At the r²SCAN+D4 level, a neutral Ca vacancy (V_Ca) in tetragonal Sr2CaSbBr3 (space group P4/mmm) (cell size N_atoms = 28) (remark: doubtful: the moment doesn't fit the electron count, so bands are partly filled on this k-mesh) shows a computed widest DOS gap near the Fermi level E_F of 1.894 eV and a computed energy separation between the highest filled and lowest empty states of 0.000 eV.
According to hybrid DFT (HSE06), the (001) facet of cubic Ta3Ga2N (space group P4132) (3.5 Å thin film) has a WF of 3.9 eV.
At the DFT (LDA) level, the (001) facet of cubic CoAl (space group P213) (9.1 Å thin film) (remark: doubtful: it includes the strain energy of another functional's geometry) shows a surface formation energy of 2.5 J m-2.
At the hybrid DFT (HSE06) level, the (001) facet of orthorhombic TiTa5W6 (space group Immm) (6.8 Å thin film) shows an average DOS within approximately ±0.2 eV of the Fermi level of 0.802 states/eV per atom.